Computed values

1. MoCp adsorbed on Mo/N-terminated β-Mo2N(001): rev-vdW-DF2 shortest bond from adsorbate Mo to surface N 1.95 Å, shortest bond from adsorbate Mo to surface Mo 2.79 Å, longest Mo-C bond length within the adsorbate 2.38 Å, longest C-C bond length within the adsorbate 1.43 Å